Crystal & Space group & System & Theory & Remark & Result \\
\hline
an extra Cl atom in amorphous Ti37Al27C36 & - & in one cell, at the most stable site, with nearby atoms Al 2.34, Ti 2.58, Al 2.62, Al 2.69 Å away, without zero-point energy & RPBE on rescaled r2SCAN geometries & not checked against measurements; a site's energy may be too low, if the glass itself settled; a most stable site has a host atom moved to another place, and a lower one may have been missed; a learned potential made the glass & solution energy at the most stable site (per atom, from Cl2 gas) 0.01 eV \\
aqueous [WO4]²⁻ & - & tetrahedral, singlet & ωB97M-V/SMD//B3LYP-D4 with no outer waters & - & intrinsic atomic orbital charge on W 1.99 e; mean intrinsic atomic orbital charge per oxo ligand -1 e \\
chlorinated monoclinic HfO2(-111) at 2.3 terminal plus 6.9 bridging Cl per nm² & - & etch step *HfCl3 + HCl(g) → *HfCl3-Cl + H (on 1 O) (HCl splitting its H-Cl bond), periodic surface cell, 1.31 nm² in area & transition-state theory on r2SCAN+rVV10 & not checked against measurements; includes the strain of a crowded layer & log10 of the rate of crossing the barrier in s⁻¹ (from the gas at 1 Torr, per free site, 25 °C) -17.6; log10 of the rate of crossing the barrier in s⁻¹ (from the gas at 1 Torr, per free site, 250 °C) -9.1; log10 of the rate of crossing the barrier in s⁻¹ (from the gas at 1 Torr, per free site, 600 °C) -4.5; log10 of the rate constant of crossing the barrier in s⁻¹ (from the adsorbed state, 25 °C) -12.5; log10 of the rate constant of crossing the barrier in s⁻¹ (from the adsorbed state, 250 °C) -2.3; log10 of the rate constant of crossing the barrier in s⁻¹ (from the adsorbed state, 600 °C) 3.1 \\
the Σ9 (114)[1-10] symmetric tilt grain boundary in CsCl-type NiAl & - & - & RPBE & not checked against measurements & work of separation 3.05 J/m² \\
a vacancy of Se beside a vacancy of Se in the same plane in free-standing monolayer SnSe (puckered) & - & - & r2SCAN+rVV10 & not checked against measurements & formation energy when neutral (from solid Se) 4.05 eV; formation energy when neutral (Sn-rich) 2.74 eV; formation energy when neutral (Se-rich) 4.05 eV \\
gas-phase dissociative electron attachment e⁻ + HfMeF → HfF⁻ + CH3 & - & - & PBE0-D3(BJ)//ωB97X-D3(BJ) & not checked against measurements; the spin-orbit correction may lower a closed shell slightly too much & thermochemical threshold energy at 0 K 2.67 eV \\
fluorinated α-Al2O3(0001), with 10.2 F per nm² & - & reaction Al(Me2amd)2* + F* → Al vacancy + AlF(Me2amd)2(g) (Me2amd = N,N'-dimethylacetamidinate) at a top Al atom (originally bonded to 3 F and 3 O), in a rebuilt form of the surface, 1.37 nm² cell & HSE06-D3(BJ)//r2SCAN+rVV10 & not checked against measurements; the starting site has a lower form; the surface has many rebuilt forms, and lower ones may exist & desorption energy of the etch product 6.30 eV \\
monoclinic (P21/c) Hf0.5Zr0.5O2 with Sm on 18.8% of the cation sites and compensating vacancies on 4.69% of the O sites & - & stress-free, one quasi-random Hf13Zr13Sm6O61 cell & DFT-PBEsol & not checked against measurements; the polar phase is strongly distorted; a more distorted form of the stress-free polar phase is lower & energy relative to the polar Pca21 phase -19.9 meV per formula unit \\
an N dangling bond (backed by three Ga) near the interface of Si3N4 on the polar faces of GaN & - & 1.0 Å into the GaN from interface 2, the N face, (000-1), of GaN against Si3N4, total charge +1, reaction: N-H + H on an anion → bare N + H2 & HISS & one path at one site in one model; the bonds that change differ from those named; the H2 is bound to the site; the path dips below its start; a lower spin state wasn't relaxed; not checked against measurements & energy of the initial state relative to the neutral dangling bond alone, H2 in the gas and a hole at the valence edge of GaN -5.82 eV \\
hydroxylated (-111) surface of monoclinic ZrO2, with 4.5 bridging OH groups per nm² & - & reaction Mo(C6H6)2 → Mo(C6H6)* + C6H6, 1.33 nm² supercell, gas pressure 10 Pa & transition-state theory on rev-vdW-DF2//r2SCAN+rVV10 & this method missed its lab check on sticking probabilities; a lower path may exist; a structure isn't fully relaxed; from a constrained structure, not a true saddle; with estimated vibrations & log10 of the net rate per site in s⁻¹, ignoring competing reactions (150 °C) -18.9; log10 of the net rate per site in s⁻¹, ignoring competing reactions (250 °C) -15.4; log10 of the net rate per site in s⁻¹, ignoring competing reactions (350 °C) -12.9; log10 of the net rate per site in s⁻¹, ignoring competing reactions (450 °C) -11.1 \\
Al6Re & Cmcm & randomly placed Re atoms on Al sites, 6.1 per 100 lattice sites, or 7% of the Al sites & DFT-PBEsol & the perfect host distorts too; many defects may have changed form on relaxing & shortest distance from Re to the nearest Re 2.44 Å; shortest distance from Re to the nearest Al 2.45 Å; shortest distance from Al to the nearest Al 2.47 Å \\
SiO2 on Si(001) (model 3) & - & Si dangling bond (backed by three Si, a centre of the Pb family) with added F near the interface, 0.9 Å into the Si from interface 1 & DFT-r2SCAN & one site in one model; the site was built around H, so may be tight; a lower structure may be missing; not checked against measurements & binding energy (positive if bound) relative to interstitial F 8.1 Å into the Si (Fermi level at the VBM of Si) 2.46 eV; binding energy (positive if bound) relative to interstitial F 8.1 Å into the Si (Fermi level at mid-gap of Si) 2.84 eV; binding energy (positive if bound) relative to interstitial F 8.1 Å into the Si (Fermi level at the CBM of Si) 2.85 eV \\
amorphous InGaZnO4 quenched at 270 K/ps & - & O atom (bonded to 1 In, 1 Ga and 2 Zn; 3.97 Å from the defect) at an O vacancy holding one H (charge -1; as H on metal; the missing O was bonded to 1 In, 1 Ga and 2 Zn; nearest metals Zn at 1.7 Å, Zn at 1.8 Å, Ga at 1.8 Å, In at 2.6 Å and Zn at 3.3 Å) & DFT-r2SCAN & such values missed their lab check; a learned potential made the glass; it may ionize in a larger cell; metals trap two of the electrons, and in HSE06 such forms are almost never as stable as charge +1 & quadrupole coupling C_Q of ¹⁷O 2.93 MHz; field-gradient asymmetry η 0.64 \\
F on O's site in amorphous In-Ga-Zn oxide (In:Ga:Zn = 1:3:6) & - & at an O site originally bonded to Ga at 1.87 Å, Ga at 1.92 Å, Zn at 2.02 Å, In at 2.42 Å, Fermi level at the conduction band minimum, against ½F2 and ½O2 & DD-PBE0 & a learned potential made the glass; not checked against measurements; one site in one model; may include the glass's own relaxation; the ion has left its site, so it's more like an interstitial near a neutral vacancy & formation energy (charge -1) 0.20 eV \\
transfer of one hydrogen atom from adsorbed CH3OH to the Mo/N-terminated β-Mo2N(001) surface to leave adsorbed CH2OH & - & - & r2SCAN+rVV10//rev-vdW-DF2 & not checked against measurements; the program warned about an electronic state & reaction energy (each species adsorbed separately) -0.21 eV \\
(2×2)-O/Ru(0001) (0.25 ML, hcp hollow) & - & Cl atom (bonded to In, and to Ru of the surface; one of 2 alike) of intact adsorbed InCl3, coverage 0.99 × 10¹⁴ cm⁻² & PBEsol ΔSCF on r2SCAN+rVV10 geometries & its lab check passed, but had no case like this; partly dissociated, with a bond stretched by over 18%; at best metastable, as a reacted form is lower & core-level Cl 2p3/2 binding energy (from the Fermi level, calibrated to one measured line) 197.62 eV \\